DFT results

NbVRu3Si2 in R3m, No. 160 by PBEsol => volume 14.3 Å³/atom
RhPt5 in P4/mmm, No. 123, +4.5% (001) biaxial strain by r²SCAN-L => theoretical band gap 0.00 eV
SrLi6Zn4 in P-6m2, on the lattice of SrMg6Zn4 by vdW-DF-C09 => density of states within about 0.4 eV of the Fermi level 0.496 states/eV per atom
PtPd3Ge4 in Pm, No. 6, shear strain of +3.38% between the [100] and [010] directions by PET-MAD-S 1.6 (machine-learned potential) => energy relative to the unstrained cell 3.660 meV/atom, shear stress 2.142 GPa
Ga2AlN3 in P3m1, No. 156, +2% (0001) biaxial strain by PBEsol => energy relative to the unstrained cell 10.97 meV/atom, mean in-plane stress, positive in tension 8.148 GPa
Co2SbO6 in P-31m, No. 162 by r2SCAN => volume 9.4 Å³/atom
In8As7Sb in P-4m2, +3.6% biaxial strain in the (001) plane by GAM (remark: doubtful) => energy relative to the unstrained cell 14.21 meV/atom
Au2I4BrCl in Pm, No. 6 by BEEF-vdW => formation energy -0.24 eV/atom